Computed values

NH2 adsorbed on Mo(110) precovered with 1.1 PhMe per nm², 1.75 nm² cell; rev-vdW-DF2; net charge of the adsorbed species by Bader analysis -0.53 e; Δφ on adsorption -0.18 eV; largest harmonic frequency of the adsorbed species 3397 cm^-1
alpha-Al₂O₃ [R3̄c], Hf-Y pair (HfAl–YAl), charge 0, spin 1/2, about C3 symmetry, nucleus: Hf with 6 O at 2.04 to 2.14 Å, part of the defect and with the most spin; DD-PBE0 on HSE06 geometries; net unpaired spin inside the atomic Voronoi polyhedron 0.535 electrons
Si vacancy close to the Si(001)/SiO₂ interface in model no. 3, 4.9 Å into the Si from interface 1, at a site bonded to 4 Si; HSE06 hybrid DFT (remark: one site in one model); M_tot (spin) for charge state -1 1 Bohr magnetons; nearest Si–Si spacing across the vacancy for q = -1 2.60 angstrom; maximum on-site spin moment from Hirshfeld partitioning, on Si, charge state -1 0.42 Bohr magnetons
H/Si(110) (H-capped everywhere but the reacting site), those unreacted Si-H bonds that were held in place (6 per cell) around the step GaCl3(g) → GaCl2* + Cl* (at two bonded surface atoms (bare Si and bare Si)), A_cell = 1.3 nm²; finite-field PBEsol (remark: not checked against measurements; each bond is taken as a local mode); summed IR stretch intensity (before the step, E ⊥ surface) 43 km/mol